Computed values

rev-vdW-DF2 run on Ni-substituted CoSi2(110) (one Co replaced in the terminating Co/Si plane) (remark: this method missed its lab check on pure metals) finished: substitution energy (Ni taken from ferromagnetic solid Ni, Co returned to ferromagnetic solid Co) = -0.19 eV, energy of segregation from the corresponding site 3.8 Å deep to this site (negative if favorable) = -0.23 eV
BEEF-vdW on rescaled rev-vdW-DF2 geometries run on Cl in place of one Mo atom 4.4 Å below the Mo(110) surface (remark: the same calculation in rev-vdW-DF2 missed its lab check on pure metals) finished: energy to replace one molybdenum atom with chlorine, referred to gaseous HCl less half a molecule of H2 and to solid molybdenum = 3.92 eV
rev-vdW-DF2 run on substitutional S at the Mo site 0.6 Å below the Si-terminated Mo3Si(110) surface, S relaxes off the site (remark: this method missed its lab check on pure metals; metastable, as the impurity lies lower away from the site) finished: E_f(S_Mo) referenced to H2S(g) − H2(g) and solid Mo = 0.73 eV, energy of segregation from the corresponding site 4.1 Å deep to this site (negative if favorable) = -0.79 eV
BEEF-vdW on rescaled rev-vdW-DF2 geometries run on substitutional C on one Al site 5.3 Å below the Al-terminated Al3Ta(110) surface, C relaxes off the site (remark: the same calculation in rev-vdW-DF2 missed its lab check on pure metals) finished: substitution energy E_subst with CH4 gas minus 2 H2 as the C source and solid Al as the Al sink = 4.06 eV